{"formula": "trigonal Ba2OBrF", "sg": "P3m1, No. 156", "xc": "r²SCAN+rVV10", "F 2p orbital occupancy per atom": 5.8, "band center ε_2p − E_VBM of occupied F states [eV]": -4.37}
{"formula": "tetragonal SmRu2Si2", "sg": "I4/mmm, No. 139", "xc": "r²SCAN", "Sm 5d orbital occupancy per atom": 2.0, "DOS-weighted average of E − EF over occupied Sm 5d states [eV]": -2.73, "Ru 4d orbital occupancy per atom": 7.5, "DOS-weighted average of E − EF over occupied Ru 4d states [eV]": -2.46, "Si 3p orbital occupancy per atom": 2.7, "DOS-weighted average of E − EF over occupied Si 3p states [eV]": -3.45}
{"formula": "monoclinic C13H16O5", "sg": "C2, No. 5", "xc": "r²SCAN+rVV10", "C 2p orbital occupancy per atom": 2.7, "band center ε_2p − E_VBM of occupied C states [eV]": -5.07, "H 1s orbital occupancy per atom": 0.7, "band center ε_1s − E_VBM of occupied H states [eV]": -5.62, "O 2p orbital occupancy per atom": 4.6, "band center ε_2p − E_VBM of occupied O states [eV]": -3.80}
{"formula": "tetragonal YFeGe", "sg": "I4/mmm, No. 139", "xc": "r²SCAN", "Y 4d orbital occupancy per atom": 2.2, "DOS-weighted average of E − EF over occupied Y 4d states [eV]": -2.03, "Fe 3d orbital occupancy per atom": 6.7, "DOS-weighted average of E − EF over occupied Fe 3d states [eV]": -2.68, "Ge 4s orbital occupancy per atom": 1.4, "DOS-weighted average of E − EF over occupied Ge 4s states [eV]": -8.93}